trigonal ordered Ge₀.₇₅Si₀.₂₅ (space group #156), shear strain of +2.25% between the [0001] and [112̄0] directions by HSE → theoretical bandgap energy 0.53 eV
matlockite-type LaOCl by PBE0@PBE → theoretical bandgap energy 7.13 eV
Pb2HfTiO6 (space group Pmm2) by HSE → theoretical bandgap energy 3.48 eV
monoclinic NaInI₂O₆ (space group #7) by HSE (remark: doubtful: the cell's symmetry or starting geometry may have kept it from a lower structure) → theoretical bandgap energy 1.82 eV